Computed values

HSE predicts that Ba3Ca5Te8 (R-3m) has a theoretical energy band gap of 2.15 eV. r²SCAN predicts that Cd3Sc2Ge3O12 (Ia-3d, cubic) has a theoretical energy band gap of 3.13 eV. HSE predicts that HgBe3Te4 (P-4m2) has a theoretical energy band gap of 1.75 eV. HSE predicts that K5SbH3I (Pmc21) has a theoretical energy band gap of 2.77 eV. r²SCAN+rVV10 predicts that In9RhTe8 (R-3, rhombohedral) has a theoretical energy band gap of 0.00 eV. HSE gives SiO2 (C2/m, monoclinic) a theoretical energy band gap of 7.38 eV. Experiment gives SiO2 (phase not stated) a band gap of 9.0 eV (indirect). DD-RSH-CAM with r²SCAN's spin-orbit coupling gives Mg11InSe8S4 (P1, triclinic) a theoretical energy band gap of 1.95 eV. HSE gives AgSnF6 (P-1, triclinic) a theoretical energy band gap of 2.89 eV.